Computed values

Calculations on the fcc Cu(111)/N (6.8 atoms/nm²)/hcp Ru(0001) stack (bottom-to-top order, 13:12 surface-cell match, maximum strain 1.4%, 16° twist between close-packed rows of successive crystals) with DFT (PBEsol) (remark: the same calculation in r2SCAN missed its lab check; an idealized interface) yield a work of separation (at the weakest cut) of 2.30 J/m².
Calculations on an ordered monolayer of the silanetriol C12H28O3Si (O-H* + R-Si(OH)3 → O-Si(OH)2R* + H2O, R = dodecyl) on 4H-SiC(0001), with one OH on each top Si atom (2-molecule cell, 3.49 molecules/nm²) with rev-vdW-DF2 (remark: this kind of calculation missed its lab check; on the hexagonally stacked one of this polytype's two terraces; such tilts were far too large; the silanes aren't cross-linked) yield a mean tilt of the tails from the surface normal of 49.5 degrees.